DFT results

[RPBE + defect scattering theory] NiAl in Pm3̄m, vanadium-on-Al substitution (remark: not checked against measurements): residual resistivity in the dilute limit = 11.3 μΩ cm per at.%
[B2GP-PLYP-D3(BJ)//ωB97X-D3(BJ)] gas-phase dissociative ionization e⁻ + GaHMeCl → GaMeCl + H⁺ + 2 e⁻ (remark: not checked against measurements): thermochemical threshold energy at 0 K = 16.82 eV
[r²SCAN+rVV10] clean Mo(110) surface, bis(cyclopentadienyl)ruthenium adsorbed, 1.12 nm² cell (remark: crowded by its periodic images; the adsorbed molecule has a nearly broken bond): shortest distance from the molecule's Ru to the surface's Mo = 2.43 Å, shortest distance from the molecule's C to the surface's Mo = 2.30 Å, elongation of the molecule's most stretched Ru-C bond on adsorption = 67 %, net Bader charge of the adsorbed molecule = -1.82 e
[HSE06 on r²SCAN+rVV10 geometries] Mg_Al substitutional defect at the 180° DW on (213̄0) in wz-AlN, an IDB* with a kink every 2½ cells, whose step moves those kinks, at -2% biaxial strain across the polar axis, charge -1, one defect per 81 Å² of wall (remark: not checked against measurements; a deeper place may be missing; uncorrected for its images' field, which can attract the wall): binding energy to the wall (positive if they attract) = 0.048 eV
[optB88-vdW//r²SCAN+rVV10] clean Ru(0001) surface, reaction HfCp(NMe2)3 → C11H22HfN3* + H* (by C-H scission; HfCp(NMe2)3 = (cyclopentadienyl)tris(dimethylamido)hafnium) at a full inhibitor layer of diethyl sulfide (bound by Et2S → C2H5S* + C2H5*; 2.5 per nm²), less one molecule per cell,, 1.57 nm² cell (remark: not checked against measurements): transition-state energy (relative to the separated reactants) = -0.86 eV, activation barrier (from the adsorbed state) = 0.78 eV, shift of the transition-state energy by the inhibitor (inhibited less uninhibited surface, each at its best site) = 1.31 eV, reaction energy (from the separated reactants to the adsorbed products) = -1.57 eV
[harmonic transition-state theory on r²SCAN+rVV10//rev-vdW-DF2] reaction Rh(acac)* + H* → Rh* + Hacac* on Rh(111), Hacac: acetylacetone (enol), acac: acetylacetonate (remark: the same calculation in rev-vdW-DF2 missed its lab check on barriers; the saddle is only one stage's, and another may be higher; DFT didn't follow the whole path; the slab's lower magnetic state isn't used): log10 of the forward rate constant in s⁻¹ (200 °C, per site at unit coverages) = 0.0, log10 of the forward rate constant in s⁻¹ (300 °C, per site at unit coverages) = 2.3, log10 of the forward rate constant in s⁻¹ (400 °C, per site at unit coverages) = 3.8, log10 of the backward rate constant in s⁻¹ (300 °C, per site at unit coverages) = 6.9
[PBEsol on r²SCAN+rVV10 geometries] perovskite-structured BaZrO₃, (111) film at -2% biaxial strain, space group P-1, pseudocubic axes a ≤ b ≤ c (remark: this method missed its lab check; its symmetry isn't settled): optical permittivity along a = 4.94, optical permittivity along b = 4.96, optical permittivity along c = 4.96
[DFT (r2SCAN)] MgO in Fm-3m, in shear on (111) along [1-10], other stresses relaxed (remark: past the first instability in r2SCAN): distance between the Mg-O neighbours that the load stretches most (at 17.5% shear strain) = 2.317 Å, distance between the Mg-O neighbours that the load stretches most (at 21% shear strain) = 2.373 Å, distance between the Mg-O neighbours that the load stretches most (at 24.5% shear strain) = 2.433 Å, distance between the Mg-O neighbours that the load stretches most (at 26.2% shear strain) = 2.463 Å, distance between the Mg-O neighbours that the load stretches most (at 28% shear strain) = 2.497 Å, distance between the Mg-O neighbours that the load stretches most (at 31.5% shear strain) = 2.563 Å